First-principles data

Si, boron substitutional complexed with the iron interstitial, charge 0, spin 3/2, about C3v symmetry, nucleus: Si with 4 Si at 2.35 to 2.36 Å, 4.62 Å from the atom with the most spin, mean of 3 alike by PBEsol on HSE06 geometries (remark: the isotropic part lacks core polarization) => ²⁹Si Fermi contact term -4.13 MHz, anisotropic ²⁹Si hyperfine constant b (A∥ = a + 2b) -0.76 MHz
β-SiC, oxygen incorporated on the carbon sublattice complexed with a silicon vacancy, 3C polytype, charge -1, spin 1/2, about Cs symmetry, nucleus: Si with 4 C at 1.88 to 1.89 Å, 4.63 Å from the atom with the most spin, mean of 2 alike by r2SCAN on HSE06 geometries (remark: the isotropic part lacks core polarization) => ²⁹Si Fermi contact term -5.87 MHz, anisotropic ²⁹Si hyperfine constant b (A∥ = a + 2b) -1.14 MHz